When triclinic K₂P₄S₁₁ (space group No. 1) is calculated with HSE06, the calculated VBM–CBM gap is 2.7 eV.
We ran HSE06 on monoclinic AgPbAuO₂ (space group No. 15) and found that its calculated VBM–CBM gap is 1.4 eV.
We ran HSE06 on trigonal BaSi₂B₂O₈ (space group No. 147) and found that its calculated VBM–CBM gap is 7.1 eV.
We ran r²SCAN on tetragonal CuSO₄ (space group No. 85) and found that its calculated VBM–CBM gap is 1.7 eV.